First-principles data

compound; case; method; remark; BDE at 0 K [eV]
gas-phase dissociation IrH(chd) → Ir(chd) + H; chd: 1,3-cyclohexadiene; CCSD(T)//ωB97X-D3(BJ); "not checked against measurements; some of this molecule's thresholds have a large triples correction"; 3.76
gas-phase dissociation AsMe2(NEt2) → AsMe2 + NEt2; -; PBE0-D3(BJ)//ωB97X-D3(BJ); not checked against measurements; 2.24